Computed values

1. Cs2F5MoO (space group I4mm, No. 107): HSE (remark: without LO-TO splitting) highest zone-center phonon 990 cm⁻¹
2. WNb2 (space group P-1): r²SCAN (remark: without LO-TO splitting) highest zone-center phonon 236 cm⁻¹
3. VGa (space group Cmcm): vdW-DF3-opt2 (remark: without LO-TO splitting) highest zone-center phonon 312 cm⁻¹
4. MoN2Zn (space group P63/mmc, No. 194), -1.5% biaxial strain in the (10-10) plane: GGA-PBEsol (remark: without LO-TO splitting) highest zone-center phonon 743 cm⁻¹